Computed values

Compound; Symmetry; Case; Functional; Remark; Smallest-magnitude principal value of the ¹⁷O hyperfine tensor [MHz]; Principal component of A(¹⁷O) with the second-largest magnitude [MHz]; ¹⁷O principal hyperfine coupling constant (largest in magnitude) [MHz]; A_iso^core(¹⁷O) [MHz]
monoclinic HfO2; -; Li-Sn pair (Li_i–Sn_Hf), charge 0, spin 1/2, about C1 symmetry, nucleus: O with 1 Li at 2.07 Å, 3 Hf at 2.17 to 2.20 Å and 1 Sn at 2.45 Å, 2.45 Å from the atom with the most spin; HSE; this charge is never the stable one; -81.3; -81.6; -116; 8.12
monoclinic ZrO2; P21/c, no. 14; O-Ti pair (O_i–Ti_Zr), charge -1, spin 1/2, about C1 symmetry, nucleus: O with 3 Zr at 2.05 to 2.18 Å, 2.53 Å from the atom with the most spin; HSE; this charge is never the stable one; -1.79; -1.88; -19.2; 4.65